First-principles data

| formula | space group | system | theory | result | experiment |
|---|---|---|---|---|---|
| 2H-metallic silver | - | - | r2SCAN | aggregate shear-wave velocity VS 1.708 km/s; θD^el 221.4 K | Ag (Fm-3m): transverse speed of sound = 1600 m/s, or 1.6 km/s; Ag (fcc, Fm-3m): Debye temperature = 212 K (at T near the Debye temperature, x-ray diffraction) |
| Rb2CuSbCl6 | P-3m1 | - | PBEsol | mean atomic volume 27.0 A^3/atom | - |
| Co3Pt2Cu3 | P4mm | - | r2SCAN | net magnetization 0.82 μB/atom | - |
| Al4GaPAs4 | #160 | under biaxial strain of -1% in the (0001) plane | GFN1-xTB (tight binding) | strain energy 1.929 meV per atom; mean in-plane stress (negative in compression) -1.421 GPa | - |